Simulation summary

Within hybrid DFT (HSE06), a two-dimensional crystal of MoSnS4 is found to have a valence band maximum below the vacuum level of 6.04 eV.
A two-dimensional crystal of Ga2InTeSe2 was studied in DFT (LDA) (remark: doubtful), where its valence band maximum below the vacuum level equals 5.26 eV.
Within LAK, a two-dimensional crystal of CrOCl is found to have a valence band maximum below the vacuum level of 6.75 eV.
A two-dimensional crystal of InF was studied in rVV10, where its valence band maximum below the vacuum level equals 4.95 eV.
A two-dimensional crystal of Sn5CdO6 (both in-plane lattice constants changed by -0.8%) was studied in DFT (r2SCAN) (remark: doubtful), where its valence band maximum below the vacuum level equals 4.99 eV.
A two-dimensional crystal of B2NP (in the unit cell of B2NAs) was studied in DFT (LDA), where its valence band maximum below the vacuum level equals 5.65 eV.
A two-dimensional crystal of CuCl2 (uniaxially strained in-plane by -1.2%, normal to a shortest lattice vector) was studied in DFT (r2SCAN), where its valence band maximum below the vacuum level equals 7.12 eV.
Within DFT (LDA), a two-dimensional crystal of GaIn3Te4 is found to have a valence band maximum below the vacuum level of 5.61 eV.
Within HSE12s, a sheet of Ge2Bi2S5 is found to have a valence band maximum below the vacuum level of 6.20 eV.
A two-dimensional crystal of Sb2S3 (+1.6% uniaxial strain along the shortest lattice vector) was studied in DFT-PBEsol, where its valence band maximum below the vacuum level equals 5.41 eV.
A sheet of Na2BrI was studied in DFT (r2SCAN) (remark: doubtful), where its valence band maximum below the vacuum level equals 6.45 eV.
Within DFT (LDA), a two-dimensional crystal of Pb2SSe (remark: doubtful) is found to have a valence band maximum below the vacuum level of 4.52 eV.
Within WC, a two-dimensional crystal of GeO is found to have a valence band maximum below the vacuum level of 5.57 eV.
Within DFT (LDA), a two-dimensional crystal of TiHf3Se8 is found to have a valence band maximum below the vacuum level of 5.72 eV.
Within SCAN+rVV10, a sheet of Sn4Se3Te (+1.5% biaxial strain in its plane) is found to have a valence band maximum below the vacuum level of 4.70 eV.
A two-dimensional crystal of SnGeS3 (both in-plane lattice constants changed by +3%) was studied in DFT (r2SCAN), where its valence band maximum below the vacuum level equals 6.10 eV.
A two-dimensional crystal of ScGeBiTe4 was studied in DFT (r2SCAN) (remark: doubtful), where its valence band maximum below the vacuum level equals 6.02 eV.
A two-dimensional crystal of AsSbSeTe2 was studied in PBEsol+D3(BJ) (remark: doubtful), where its valence band maximum below the vacuum level equals 5.31 eV.
Within hybrid DFT (HSE06), a two-dimensional crystal of NbSe2Cl2 (uniaxially strained in-plane by +1%, normal to a shortest lattice vector) is found to have a valence band maximum below the vacuum level of 5.91 eV.
A sheet of Zr3TeSeS4 was studied in DFT (r2SCAN), where its valence band maximum below the vacuum level equals 6.16 eV.
Within hybrid DFT (HSE06), a two-dimensional crystal of NpSO5 (both in-plane lattice constants changed by +3.6%) is found to have a valence band maximum below the vacuum level of 8.46 eV.
A two-dimensional crystal of Mo2WS6 (both in-plane lattice constants changed by +3%) was studied in hybrid DFT (HSE06), where its valence band maximum below the vacuum level equals 6.15 eV.
Within HSE06@PBE, a two-dimensional crystal of ZrS2 (in the unit cell of SnS2) is found to have a valence band maximum below the vacuum level of 6.99 eV.
Within EV93, a two-dimensional crystal of LaI3 is found to have a valence band maximum below the vacuum level of 5.61 eV.
Within MS2, a two-dimensional crystal of CoI2 is found to have a valence band maximum below the vacuum level of 5.82 eV.
A two-dimensional crystal of Sn2S3Se was studied in r2SCAN-L, where its valence band maximum below the vacuum level equals 6.44 eV.
Within HSE06@PBE, a two-dimensional crystal of BiSb3SeTe5 (uniaxially strained in-plane by +1%, normal to a shortest lattice vector) (remark: doubtful) is found to have a valence band maximum below the vacuum level of 5.25 eV.
A two-dimensional crystal of Al2Si2P3Br3 was studied in DFT (LDA) (remark: doubtful), where its valence band maximum below the vacuum level equals 6.28 eV.
A sheet of ZnCl2 (+0.75% biaxial strain in its plane) was studied in DFT (LDA), where its valence band maximum below the vacuum level equals 7.88 eV.
Within DFT (r2SCAN), a two-dimensional crystal of BiOI (both in-plane lattice constants changed by +1.5%) is found to have a valence band maximum below the vacuum level of 6.71 eV.
Within r2SCAN+rVV10, a sheet of Zr4Se3Te5 is found to have a valence band maximum below the vacuum level of 4.99 eV.
Within hybrid DFT (HSE06), a two-dimensional crystal of AgF is found to have a valence band maximum below the vacuum level of 6.78 eV.